CoNi3Mn4 in Im-3m; DFT (PBEsol); calculated electronic band gap: 0.0 eV
Hf4InC2Sb in P-6m2; hybrid DFT (HSE06); calculated electronic band gap: 0.0 eV
monoclinic BiIn3Sb2Te9 in Cm, No. 8; r²SCAN+rVV10+SOC (remark: doubtful: the gap is so narrow that the bands may be crossed or inverted); calculated electronic band gap: 0.1 eV
tetragonal YNi4As2(001) surface in P42/mnm, No. 136, 5.6 Å slab; hybrid DFT (HSE06); calculated electronic band gap: 0.0 eV
tetragonal La2AsSe(001) surface in I41/amd, No. 141, 9.1 Å slab; DFT (r2SCAN); calculated electronic band gap: 0.0 eV
orthorhombic ordered Cd0.2Hg0.8Se0.2Te0.8(010) surface in Imm2, No. 44, 6.8 Å slab; hybrid DFT (HSE06); calculated electronic band gap: 1.2 eV
tetragonal Ru2CoAl2(001) surface in I4/mmm, No. 139, 21.1 Å slab; HISS; calculated electronic band gap: 0.0 eV
trigonal Hf2Ni4ZnAl(11-20) surface in P-3m1, No. 164, 10.1 Å slab; DFT (PBEsol); calculated electronic band gap: 0.0 eV